DFT results

When aluminum diffusing interstitially in HfZrO₄ (space group Pc) (an ordered alloy, path: the lowest for long-range travel along one line, charge +3) is calculated with r2SCAN (remark: a rival form or path lies close; not checked against measurements), the diffusion barrier at -1.5% volume change under isotropic (hydrostatic) strain is 2.315 eV, the diffusion barrier at +1.5% volume change under isotropic (hydrostatic) strain is 2.440 eV, the activation energy for migration under -2% biaxial strain in the (001) plane is 2.168 eV, the activation energy for migration under +2% biaxial strain in the (001) plane is 2.647 eV, the migration energy at -1% strain under uniaxial stress along [100] is 2.339 eV and the migration energy at +1% strain under uniaxial stress along [100] is 2.432 eV.
When the etch step (*CH2)SiF2(CH3) + HF(g) + NH3(g) → *CH3 + NH3(g) + SiF3(CH3)(g) (HF breaking the last Si-C back bond, with NH3 as the proton's relay) on hydroxylated (101) face of α-cristobalite (SiO₂) bearing 4.9 Q³ silanols per nm² (1.63 nm² cell) is calculated with HSE06-D3(BJ)//r2SCAN+rVV10 with a CCSD(T) cluster correction (remark: not checked against measurements; a lower adsorbed state, with the proton already passed, may exist), the co-adsorption energy of the two reactant molecules (negative if bound) is -1.28 eV.
When a Cl atom (in AlCl2; bonded to Al, and to Ir of the surface) of the adsorbed product of the step AlCl3 → AlCl2* + Cl* on adsorbate-free Ir (111) facet (coverage 0.98 per nm²) is calculated with RPBE ΔSCF on r2SCAN+rVV10 geometries (remark: not checked against measurements; the product may have lower forms), the Cl 2p3/2 binding energy plus the adsorbate-free surface's work function minus the 2p3/2 binding energy of Cl bonded to Al in gaseous AlCl₃ is -2.50 eV.
When the Nᵢ defect in NiSi₂ (space group Fm3̄m) is calculated with r2SCAN (remark: not checked against measurements; the real crystal may never be dilute in its defects), the formation energy above that of the most favorable N site, at the Ni-rich extreme where the formation energy of a native defect falls to zero is 0.00 eV, the formation energy above that of the most favorable N site, at the Si-rich extreme where the formation energy of a native defect falls to zero is 1.19 eV and the E_f − E_f,min for N sites at mid-range chemical potentials is 0.44 eV.